Calculations on ordered Cd0.8Hg0.2Se0.4Te0.6 in Imm2 with r²SCAN0 yield a calculated smallest direct gap of 1.815 eV.